Calculated properties

Calculations on interstitial Ar in Zr3SiO8 (space group I-42m) with r²SCAN yield a change of the cell's net moment with one Ar atom added of 0.00 μB.